Formula	Space group	System	Theory	Remark	Electron affinity [eV]
MgPSe3	R-3	sheet, 2 layers	r2SCAN+rVV10	-	3.8
B2Ba2MnO6(100) surface	C2/m	12.5 Å thick film	GGA-PBEsol	not the ground state	1.0
SSe2Y2(010) surface	Immm	8.4 Å thick film	LDA	-	4.4
Po3Bi2	R-3m	sheet, 2 layers	r2SCAN+D3(BJ)	-	4.5